First-principles data

When gaseous TaCl4(NHtBu) (name: (tert-butylamido)tetrachlorotantalum) is calculated with ωB97X-D3(BJ), the shortest centre–ligand Ta–Cl bond distance is 2.309 Å, the max. central atom-ligand distance d(Ta-Cl) is 2.337 Å, the distance between the tantalum and nitrogen atoms is 1.907 Å, the Cl-Ta-Cl bond angle (min.) is 87 °, the largest Cl–Ta–Cl bond angle is 170 ° and the minimum Cl-Ta-N angle is 93 °. When gaseous TaCl4(NEtMe)⁻ (doublet, anion of: tetrachloro(ethylmethylamido)tantalum) is calculated with ωB97X-D3(BJ), the shortest centre–ligand Ta–Cl bond distance is 2.371 Å, the max. central atom-ligand distance d(Ta-Cl) is 2.432 Å, the distance between the tantalum and nitrogen atoms is 1.963 Å, the Cl-Ta-Cl bond angle (min.) is 88 °, the largest Cl–Ta–Cl bond angle is 171 ° and the minimum Cl-Ta-N angle is 94 °. We ran PBE0-D3(BJ) on gaseous TaCl5(PMe3) and found that its min. d(Ta-Cl) (central atom–ligand) is 2.288 Å, its largest Ta-Cl separation between central Ta and a ligand Cl is 2.341 Å, its r(Ta-P) between the central atom and the ligand is 2.692 Å, its partial charge on the central Ta from IAO population analysis is 1.22 e and its QTAIM charge on the central Ta is 2.59 e.